First-principles data

1. ZnEt2 adsorbed on bare tetragonal SrTiO3(001), SrO-ended, intact molecule, surface coverage 0.83 nm^-2: rev-vdW-DF2//r²SCAN+rVV10 (remark: not checked against measurements; the real surface's reconstruction is left out) ΔE$_{ads}$ (negative means binding) -1.19 eV